DFT results

Q: What does rev-vdW-DF2 give for the reaction Ir(C2H4)2(Cp)* → Ir(cyclo[CCHCHCHCH])(C2H4)2* + H* on Ir(111) precovered with 5.6 CO per nm² (A = 1.61 nm²)?
A: The r(C···H) of the scissile bond in the transition structure is 1.52 Å, the modulus of the imaginary harmonic frequency of the transition structure on a rigid slab is 584 cm-1, the net Bader charge of the adsorbate at the transition state is 0.31 e and the zero-point energy contribution to the forward activation barrier is -0.17 eV.

Q: What does rev-vdW-DF2 give for the reaction CH3CCH* → CH2CCH* + H* on Co/Si-terminated CoSi2(110)?
A: The r(C···H) of the scissile bond in the transition structure is 1.73 Å, the modulus of the imaginary harmonic frequency of the transition structure on a rigid slab is 788 cm-1, the net Bader charge of the adsorbate at the transition state is -1.55 e and the zero-point energy contribution to the forward activation barrier is -0.17 eV.

Task: estimate the rev-vdW-DF2 result for *CH2C(O)CHCO + *O → *CHC(O)CHCO + *OH on Rh(100).
Answer: r(C···H) of the scissile bond in the transition structure 1.55 Å, hydrogen-oxygen distance in the activated complex (bond being formed) 1.13 Å, modulus of the imaginary harmonic frequency of the transition structure on a rigid slab 949 cm-1, net Bader charge of the adsorbate at the transition state -1.57 e and zero-point energy contribution to the forward activation barrier -0.14 eV

Q: What does rev-vdW-DF2 give for the reaction (EtCp)* → cyclo[C(CHCH3)CHCHCHCH]* + H* on Ni/Si-terminated NiSi(010) (axes b < a < c)?
A: The r(C···H) of the scissile bond in the transition structure is 1.53 Å, the modulus of the imaginary harmonic frequency of the transition structure on a rigid slab is 711 cm-1, the net Bader charge of the adsorbate at the transition state is -1.48 e and the zero-point energy contribution to the forward activation barrier is -0.18 eV.